{"compound": "CrTi2", "space_group": "Cmcm, #63", "system": "at 8 GPa", "method": "r²SCAN", "remark": "without LO-TO splitting", "maximum zone-center phonon frequency (no LO-TO splitting) [cm-1]": 291}